Task: estimate the ωB97M-V/SMD//B3LYP-D4 result for the first intermediate in the aqueous cleavage of the Ge-Ge bond of Ge(OH)-Ge at a corner of a ten-atom cage cut from germanium and capped with H, as on a (111) face (a cluster model of germanium) by water (3 further explicit waters, in pure water, associative path; at this point: adduct).
Answer: Ge-Ge Wiberg bond order (bond to the leaving group) 0.93, intrinsic atomic orbital charge on the central Ge 0.65 e and intrinsic atomic orbital charge on the leaving Ge 0.14 e

Task: estimate the ωB97M-V/SMD//B3LYP-D4 result for the first transition state in the aqueous cleavage of the Ge-Ge bond of GeH3-GeH3 (a cluster model of germanium) by OH⁻ with N(CH3)4⁺ (3 further explicit waters, etchant at 1 mol/L, its parts already together, direct path with no adduct; at this point: Ge-O forms, Ge-Ge breaks and H transfer).
Answer: Ge-Ge Wiberg bond order (bond to the leaving group) 0.46, intrinsic atomic orbital charge on the central Ge 0.63 e, intrinsic atomic orbital charge on the leaving Ge -0.22 e and Ge-O Wiberg bond order (forming bond) 0.50

Q: What does ωB97M-V/SMD//B3LYP-D4 give for the second transition state in the aqueous cleavage of the Ge-Ge bond of Ge(OH)3-GeH3 (a cluster model of germanium) by HF with H3O⁺ (3 further explicit waters, etchant at 1 mol/L, its parts already together, associative path; at this point: Ge-Ge breaks and 2 H transfers)?
A: The Ge-Ge Wiberg bond order (bond to the leaving group) is 0.07, the intrinsic atomic orbital charge on the central Ge is 1.84 e and the intrinsic atomic orbital charge on the leaving Ge is -0.35 e.

Task: estimate the ωB97M-V/SMD//B3LYP-D4 result for the first intermediate in the aqueous cleavage of the Ge-Ge bond of Ge(GeH3)(OH)2-GeH3 (a cluster model of germanium) by F⁻ (4 further explicit waters, etchant at 1 mol/L, associative path; at this point: adduct).
Answer: Ge-Ge Wiberg bond order (bond to the leaving group) 0.93, intrinsic atomic orbital charge on the central Ge 0.95 e, intrinsic atomic orbital charge on the leaving Ge 0.23 e and Ge-F Wiberg bond order (new bond) 0.25

Q: What does ωB97M-V/SMD//B3LYP-D4 give for the second transition structure in the aqueous cleavage of the germanium-germanium bond of Ge(GeH$_3$)(OH)$_2$-GeH$_3$ (a cluster model of germanium) by OH⁻ (2 further explicit waters, etchant at 1 mol/L, associative path; at this point: Ge-Ge breaks)?
A: The Ge-Ge Wiberg bond order (bond to the leaving group) is 0.17, the intrinsic atomic orbital charge on the central Ge is 1.29 e and the intrinsic atomic orbital charge on the leaving Ge is -0.38 e.

Task: estimate the ωB97M-V/SMD//B3LYP-D4 result for the intermediate in the aqueous oxidation of the Ge-Ge bond of Ge(GeH3)(OH)2-GeH3 (a cluster model of germanium) by H2SO5 (3 further explicit waters, etchant at 1 mol/L, its parts already together, multistep oxidation; at this point: adduct).
Answer: Ge-Ge Wiberg bond order (bond to the leaving group) 0.93, intrinsic atomic orbital charge on the central Ge 0.89 e and intrinsic atomic orbital charge on the leaving Ge 0.28 e